Computed values

At the r2SCAN+rVV10 level, the reaction O-H* + HfCpCl3 → O-HfCl3* + CpH (HfCpCl3 = trichloro(cyclopentadienyl)hafnium) at a full inhibitor layer of bis(dimethylamino)dimethylsilane (bound by SiMe2(NMe2)2 + H* → SiC4H12N* + C2H7N; 1.7 per nm²), less one molecule per cell, on amorphous HfO2 with 6.7 OH/nm² (1.19 nm² cell) (remark: not checked against measurements; includes a rearrangement of the surface; one patch of a glass that a learned potential made; other bonds change too) shows a reaction energy from the separated reactants to the adsorbed products of -1.50 eV.
According to ωB97M-V without VV10//ωB97X-D3(BJ), gaseous Mo(O)MeCl (name: chloro(methyl)oxomolybdenum) has a molecular dipole moment of 1.62 D.
According to ωB97M-V/SMD//B3LYP-D4, the first intermediate in the aqueous cleavage of the Si-N bond of Si(SiH3)(NH2)2-NHSiH3 (a cluster model of silicon-rich nitride) by water (helped by H3PO4) (3 further explicit waters, etchant at 1 mol/L, associative path; at this point: adduct) has a Wiberg bond order between the central Si and the leaving N of 0.80, an intrinsic atomic orbital (IAO) charge on the Si center of 1.36 e, an IAO partial charge of the leaving nitrogen atom of -1.17 e and a new-bond Si–O Wiberg index of 0.40.
At the ωB97X-D3(BJ) level, the transition state of the gas-phase reaction RuO4 + Si(OOH)(OSiH3)3 → RuO3(OOSi(OSiH3)3)(OH) (singlet path; second reactant: a molecular model of a hydroperoxide; surface modeled: silica) shows a length of the breaking H–O bond of 1.35 Å, a H-O Mayer bond order (breaking bond) of 0.30, a length of the forming Ru–O bond of 2.27 Å, a Mayer bond order (MBO) of the Ru–O bond being formed of 0.47, a length of the forming H–O bond of 1.11 Å and a Mayer bond order (MBO) of the H–O bond being formed of 0.65.
According to DFT (PBEsol), Rh(111)-supported Ir4 cluster (lowest heaped or upright form) has a shortest intracluster Ir–Ir distance of 2.43 Å, a shortest bond length to surface Rh of 2.49 Å, a sum of the Bader charges of the cluster atoms of -0.11 e, a Hirshfeld-partitioned net spin moment on the supported cluster of 0.0 μ_B and an adhesion energy from a single-point free-cluster reference at the supported geometry (positive if bound) of 12.29 eV.
At the HISS level, a near-interface N dangling bond with mixed back bonds (two Si, one Ga) for Si3N4 on polar-oriented Al0.25Ga0.75N (1.5 Å into the amorphous Si3N4 from interface 1, the metal face, (0001), of Al0.25Ga0.75N against Si3N4, total charge 0, reaction: N• + H2 → N-H + H) (remark: one path at one site in one model; the bonds that change differ from those named; the released atom ends up bonded, not free; more than one step, with one saddle converged; not checked against measurements) shows an activation energy for the reverse reaction, Ea,r of 2.85 eV.
According to r2SCAN-D4//ωB97X-D3(BJ), the gas-phase DI process e⁻ + Pt(CO)3 → 2e⁻ + Pt(CO)2⁺ + CO (remark: not checked against measurements) has a minimum energy thermochemically required for the reaction at 0 K of 10.53 eV.
According to DD-PBE0 on HSE06 geometries, the C-C pair (C_Si–C_O) in alpha-quartz SiO2 (charge +1, spin 1/2, about C1 symmetry, nucleus: O with 1 C at 1.33 Å and 1 Si at 1.67 Å, 1.33 Å from the atom with the most spin) has a ¹⁷O isotropic hyperfine coupling constant of -24.5 MHz, an A_dip(¹⁷O) (A∥ = A_iso + 2A_dip) of -29.8 MHz, a ¹⁷O quadrupole coupling constant of -9.80 MHz and a Voronoi atomic spin population ρ of 0.153 electrons.